Computed values

Ge_Ga with added H near the a-SiO2/a-InGaZnO4 interface, 2.5 Å into the a-InGaZnO4 from interface 1 | hybrid DFT (HSE06) (remark: one site in one model) | net spin moment (charge state +2): 0.00 μB
B on Si's site with added H near the interface of HfO2/SiO2 on Si0.75Ge0.25(001) strained to Si, 3.1 Å beneath interface 1 in Si0.75Ge0.25, upper (001) Si0.75Ge0.25–SiO2 interface | hybrid DFT (HSE06) (remark: one site in one model) | net spin moment (charge state 0): 0.00 μB
H_i near the SiO2/4H-SiC interface, polar (0001) and (000-1) faces, 2.4 Å into the 4H-SiC from interface 2, the C face, (000-1), of 4H-SiC against SiO2, bonded to 1 C + 1 Si at charge +1, bonded to 1 C at charge -1 | hybrid DFT (HSE06) (remark: one site in one model) | net spin moment (charge state +1): 0.00 μB | length of the H atom's shortest bond, to C (charge state +1): 1.076 Å | intrinsic atomic orbital (IAO) charge of the H atom (charge state +1): 0.12 e
O vacancy with added F near the interface of SiO2 on the polar faces of GaN, depth 0.7 Å in a-SiO2 from interface 1 with the Ga face (0001) of GaN | hybrid DFT (HSE06) (remark: one site in one model) | net spin moment (charge state +1): 0.00 μB | length of the F atom's shortest bond, to Si (charge state +1): 1.684 Å | intrinsic atomic orbital (IAO) charge of the F atom (charge state +1): -0.47 e
W on S's site in free-standing monolayer 2H-WS2 | hybrid DFT (HSE06) (remark: such sites, shapes and spins missed their lab check) | net spin moment (charge +1): 1 μB | net spin moment (charge 0): 2 μB | net spin moment (charge -1): 3 μB
N vacancy with added F near the interface of Al2O3 on GaN(0001), in the GaN, 1.5 Å away from interface 1 with Al2O3, gallium face (0001) | hybrid DFT (HSE06) (remark: one site in one model) | net spin moment (charge state 0): 0.00 μB | length of the F atom's shortest bond, to Ga (charge state 0): 1.895 Å | intrinsic atomic orbital (IAO) charge of the F atom (charge state 0): -0.45 e
germanium dangling bond with two Ge neighbors and one O neighbor, near the interface between Ge(001) and Al2O3, in the germanium, 0.8 Å away from interface 1 with Al2O3, top (001) face | hybrid DFT (HSE06) (remark: one site in one model) | net spin moment (charge state +1): 0.00 μB | length of the Ge atom's shortest bond, to O (charge state +1): 1.812 Å | intrinsic atomic orbital (IAO) charge of the Ge atom (charge state +1): 0.67 e
interstitial Mo in Si-rich a-SiN:H (13 at.% H), total cell charge +3, mean over cells of the lowest-energy site | DFT (r2SCAN) (remark: the glass is a bond-switching model; charge or spin leaves the guest in some cells; an electronic state is unsure) | net spin moment: 1 μB
Ni-for-Mo substitution in a freestanding 2H-phase MoS2 monolayer | hybrid DFT (HSE06) (remark: the spin is unsure; such sites, shapes and spins missed their lab check) | net spin moment (charge +1): 1 μB | net spin moment (charge -2): 4 μB
near-interface N vacancy in Si2N2O/Si(001), at a depth of 1.7 Å in amorphous Si2N2O from interface 2, 3-fold coordinated by Si | hybrid DFT (HSE06) (remark: one site in one model) | net spin moment (charge state -1): 0.00 μB | shortest distance across the vacancy, Si-Si (charge state -1): 2.37 Å
one N atom on free-standing graphene with a six-atom hole (one ring) whose 6 rim atoms are replaced by N, where the atom lands | RPBE-D3(0) on r2SCAN+rVV10 geometries | net spin moment: 1 μB
an adatom of Ti on free-standing monolayer 1T-HfS2 | hybrid DFT (HSE06) (remark: such sites, shapes and spins missed their lab check) | net spin moment (charge -1): 1 μB | distance from the Ti atom to its nearest neighbour, S (charge -1): 2.34 Å | height of the Ti atom above the sheet's outer atomic plane (charge -1): 0.87 Å | Bader charge of the Ti atom (charge -1): 1.21 e | net spin moment (charge -2): 0.0 μB | distance from the Ti atom to its nearest neighbour, S (charge -2): 2.30 Å
V_O–2H complex near the a-Al2O3/bixbyite In2O3(001) interface, distance to interface 1: 4.7 Å, bixbyite In2O3 side | hybrid DFT (HSE06) (remark: one site in one model; the passivant doesn't stay bonded at the defect) | net spin moment (charge state +4): 0.00 μB
N vacancy with added 2 H near the interface of Si3N4 on Si(001), at a depth of 0.1 Å in the Si from interface 1 | hybrid DFT (HSE06) (remark: one site in one model) | net spin moment (charge state +1): 0.00 μB
an adatom of Co on free-standing monolayer 2H-MoSe2 | hybrid DFT (HSE06) (remark: the spin is unsure; such sites, shapes and spins missed their lab check) | net spin moment (charge 0): 3 μB
W_In with added H near the a-Al2O3/a-In3GaZn2O8 interface, 2.5 Å into the a-In3GaZn2O8 from interface 1 | hybrid DFT (HSE06) (remark: one site in one model) | net spin moment (charge state +3): 1 μB | largest Hirshfeld spin of one atom, on W (charge state +3): 0.72 μB
individual N atom on a defect-free, free-standing trigonal prismatic (1H) WS2 monolayer, where the atom lands | rev-vdW-DF2 on r2SCAN+rVV10 geometries | net spin moment: 1 μB
Li interstitial inside the layer of free-standing monolayer 2H-MoTe2 | hybrid DFT (HSE06) (remark: the same atoms are lower as another defect; the spin is unsure; such sites, shapes and spins missed their lab check) | net spin moment (charge +1): 2 μB | net spin moment (charge -1): 2 μB
Ga dangling bond (backed by three N) with Si in place of the Ga near the interface of Si3N4 on the polar faces of GaN, in the GaN, 0.6 Å away from interface 1 with Si3N4, gallium face (0001) | hybrid DFT (HSE06) (remark: one site in one model) | net spin moment (charge state 0): 0.00 μB | length of the Si atom's shortest bond, to N (charge state 0): 1.857 Å | intrinsic atomic orbital (IAO) charge of the Si atom (charge state 0): 0.79 e
HfO2/SiO2 on Si(110), Si dangling bond (backed by three Si, a centre of the Pb family) near the interface, 0.9 Å into the Si from interface 4, the lower (110) face of Si against SiO2 | hybrid DFT (HSE06) (remark: one site in one model) | net spin moment (charge state -1): 0.00 μB | length of the Si atom's shortest bond, to Si (charge state -1): 2.307 Å | intrinsic atomic orbital (IAO) charge of the Si atom (charge state -1): -0.36 e
Ge_db + F (site back-bonded to three Ge) near the interface of a HfO2 film on a Ge(001) substrate, in the germanium, 0.4 Å away from interface 1 with HfO2, top (001) face | hybrid DFT (HSE06) (remark: one site in one model) | net spin moment (charge state 0): 0.00 μB | length of the F atom's shortest bond, to Ge (charge state 0): 1.784 Å | intrinsic atomic orbital (IAO) charge of the F atom (charge state 0): -0.54 e
interstitial H near the interface of amorphous Al2O3 on β-Ga2O3(-201), 0.0 Å into the β-Ga2O3 from interface 2, bonded to 1 O at charge +1, bonded to 1 Ga at charge -1 | hybrid DFT (HSE06) (remark: one site in one model) | net spin moment (charge state +1): 0.00 μB | length of the H atom's shortest bond, to O (charge state +1): 0.970 Å | intrinsic atomic orbital (IAO) charge of the H atom (charge state +1): 0.41 e
amorphous SiOₓ (x = 1.75) containing one interstitial Cu atom, total cell charge -1, mean over cells of the lowest-energy site | DFT (r2SCAN) (remark: the glass is a bond-switching model) | net spin moment: 0 μB
V_S near the a-Al2O3/1L-MoS2 interface, depth 1.5 Å in the MoS2 monolayer from interface 2, 3 Mo neighbours | HSE06+D3(BJ) (remark: one site in one model) | net spin moment (charge state +1): 1 μB | shortest distance across the vacancy, Mo-Mo (charge state +1): 3.19 Å | largest Hirshfeld spin of one atom, on Mo (charge state +1): 0.24 μB
O-deficient site (V_O) with added H close to the a-HfO2/a-InGaZn4O7 interface, 2.7 Å into the a-InGaZn4O7 from interface 1 | hybrid DFT (HSE06) (remark: one site in one model) | net spin moment (charge state +1): 0.00 μB | length of the H atom's shortest bond, to Zn (charge state +1): 1.739 Å | intrinsic atomic orbital (IAO) charge of the H atom (charge state +1): -0.58 e
Ta-for-W substitution in a freestanding 2H-phase WSe2 monolayer | hybrid DFT (HSE06) (remark: such sites, shapes and spins missed their lab check) | net spin moment (charge -1): 0.0 μB | distance from the Ta atom to its nearest neighbour, Se (charge -1): 2.56 Å | Bader charge of the Ta atom (charge -1): 1.64 e
an O vacancy near the interface of SiO2 on Si3N4, 0.4 Å into the amorphous SiO2 from interface 1, at a site bonded to 2 Si | hybrid DFT (HSE06) (remark: one site in one model) | net spin moment (charge state +1): 1 μB | shortest distance across the vacancy, Si-Si (charge state +1): 2.80 Å | largest Hirshfeld spin of one atom, on Si (charge state +1): 0.32 μB
O-deficient site (V_O) with added S close to the a-HfO2/a-In2O3 interface, 2.0 Å into the a-HfO2 from interface 1 | hybrid DFT (HSE06) (remark: one site in one model) | net spin moment (charge state +2): 0.00 μB | length of the S atom's shortest bond, to O (charge state +2): 1.637 Å | intrinsic atomic orbital (IAO) charge of the S atom (charge state +2): 0.18 e
an O vacancy with added N near the interface of amorphous Al2O3 on amorphous InGaZn4O7, 0.7 Å into the amorphous Al2O3 from interface 1 | hybrid DFT (HSE06) (remark: one site in one model) | net spin moment (charge state -1): 0.00 μB | length of the N atom's shortest bond, to Al (charge state -1): 1.781 Å | intrinsic atomic orbital (IAO) charge of the N atom (charge state -1): -1.29 e
Ti adatom on the S side of free-standing monolayer Janus 2H-WSSe | hybrid DFT (HSE06) (remark: such sites, shapes and spins missed their lab check) | net spin moment (charge +2): 2 μB | distance from the Ti atom to its nearest neighbour, S (charge +2): 2.44 Å | height of the Ti atom above the sheet's outer atomic plane (charge +2): 1.54 Å | Bader charge of the Ti atom (charge +2): 1.42 e | net spin moment (charge +1): 3 μB | distance from the Ti atom to its nearest neighbour, S (charge +1): 2.47 Å
O-deficient site (V_O) with added F close to the a-HfO2/a-InGa3Zn2O8 interface, 0.7 Å into the a-InGa3Zn2O8 from interface 2 | hybrid DFT (HSE06) (remark: one site in one model) | net spin moment (charge state +1): 0.00 μB | length of the F atom's shortest bond, to Ga (charge state +1): 2.092 Å | intrinsic atomic orbital (IAO) charge of the F atom (charge state +1): -0.57 e
O vacancy in the interfacial region of orthorhombic Hf0.5Zr0.5O2(100) on amorphous SiO2, d = 5.7 Å from interface 2 into the orthorhombic Hf0.5Zr0.5O2 layer, nearest neighbours 2 Hf, 1 Zr | hybrid DFT (HSE06) (remark: one site in one model; the defect moves or rebonds away from this site) | net spin moment (charge state +2): 0.00 μB | shortest distance across the vacancy, Hf-Zr (charge state +2): 3.43 Å